Simulation summary

According to r2SCAN+rVV10, Ba4I6O (space group No. 186) has a net magnetization of 0.0 Bohr magnetons per atom.
At the DFT-r2SCAN level, CaIrSi2 (space group No. 63) shows a net magnetization of 0.0 Bohr magnetons per atom.
At the DFT-PBE level, ISiY (space group No. 164) shows a net magnetization of 0.0 Bohr magnetons per atom.
At the r2SCAN+rVV10 level, F4Hg2MoO2 (space group No. 1) shows a net magnetization of 0.0 Bohr magnetons per atom.
At the r2SCAN+U level, CoCrLi2O4 (space group No. 10) shows a net magnetization of 0.0 Bohr magnetons per atom.
At the r2SCAN+rVV10 level, antiperovskite InNTi3 shows a net magnetization of 0.0 Bohr magnetons per atom.
According to r2SCAN+rVV10, HgNaSb (space group No. 62) has a net magnetization of 0.0 Bohr magnetons per atom.
At the DFT-r2SCAN level, Hf3C (space group P63/mmc) shows a net magnetization of 0.0 Bohr magnetons per atom.